Simulation summary

## ordered Hf$_{1.5}$Ti$_{0.5}$CN (P4mm), (110) slab, 4.5 Å thin film
PBE results
density of electronic states g(E) within roughly 0.2 eV on either side of the Fermi level: 0.357 states/eV per atom

## Cd3ZnSe4 (P3m1)
LDA results
remark: doubtful: it includes the strain energy of another functional's geometry
ΔH$_f$: -0.54 eV atom⁻¹

## Si$_2$CGe (R3m)
GFN1-xTB (tight binding) results
remark: doubtful: it relaxed to a cell whose proportions differ from the given one's by over 8%
density of electronic states g(E) within roughly 0.4 eV on either side of the Fermi level: 0.124 states/eV per atom

## LiAl, film with its surfaces parallel to the (110) planes, ~11 Å thick
PBE results
density of electronic states g(E) within roughly 0.2 eV on either side of the Fermi level: 0.242 states/eV per atom